Simulation summary

Hf_Ti at the 180° (100) domain wall in tetragonal PbTiO₃, epitaxially strained to SrTiO₃ (a and b fixed), charge state q = 0, defect at fractional coordinates (0.5, 0.5, 0.5) of the non-polar parent cell, one defect per 65 Å² of wall, planar wall motion by PBEsol on r2SCAN+rVV10 geometries (remark: not checked against measurements) → migration barrier for the domain-wall step through the defect, easier direction 0.213 eV, activation energy for the domain wall to step through the defect (harder direction) 0.214 eV, overall activation energy for the domain wall to cross the defect, easier direction 0.388 eV, maximum cumulative energy rise as the domain wall passes the defect, harder direction 0.388 eV, activation energy for motion of an equal area of pristine domain wall 0.317 eV
proton bonded to O at the 180° domain wall on (010) in polar orthorhombic (Pca2₁) ZrO₂, locally Pbca wall with tetragonal-mode reversal but no polar-layer shift, moving with O going through the metal plane, one q = +1 defect per 54 Å² of wall, located at (0.25, 0.75, 0.25) in the non-polar parent cell, 3-fold O site by HSE06 on r2SCAN+rVV10 geometries (remark: not checked against measurements; uncorrected for its images' field, which can attract the wall) → migration barrier for the domain-wall step through the defect, easier direction 0.753 eV, activation energy for the domain wall to step through the defect (harder direction) 0.808 eV, overall activation energy for the domain wall to cross the defect, easier direction 0.848 eV, maximum cumulative energy rise as the domain wall passes the defect, harder direction 0.870 eV
proton attached to O at the 180° (112̄0) domain boundary in wurtzite-type ZnO, armchair-type IDB, defect with net charge +1e, defect coverage of one per 116 Å², planar wall displacement by LDA on r2SCAN+rVV10 geometries (remark: not checked against measurements; the defect partly reverses its neighbours; uncorrected for its images' field, which can attract the wall) → migration barrier for the domain-wall step through the defect, easier direction 0.907 eV, activation energy for the domain wall to step through the defect (harder direction) 0.907 eV, overall activation energy for the domain wall to cross the defect, easier direction 1.419 eV, maximum cumulative energy rise as the domain wall passes the defect, harder direction 1.421 eV
Ta in place of Al at the 180° domain wall on (10-10) in wurtzite AlN, the zigzag inversion boundary IDB*, charge +2, one defect per 93 Å² of wall, wall moving held flat by PBEsol on r2SCAN+rVV10 geometries (remark: not checked against measurements; uncorrected for its images' field, which can attract the wall) → migration barrier for the domain-wall step through the defect, easier direction 2.396 eV, activation energy for the domain wall to step through the defect (harder direction) 2.567 eV, overall activation energy for the domain wall to cross the defect, easier direction 2.985 eV, maximum cumulative energy rise as the domain wall passes the defect, harder direction 3.075 eV